DFT results

- GaOs (Pm-3m, cubic), (210) surface plane: r²SCAN work function Φ 4.69 eV
- Rh2In5 (C2/m), (20-3) surface: r2SCAN+rVV10 work function Φ 4.21 eV
- Y3Ge5 (Fdd2), (010) surface: r²SCAN work function Φ 3.96 eV
- Nb5Ir (Cmmm), (100) surface: r²SCAN work function Φ 4.42 eV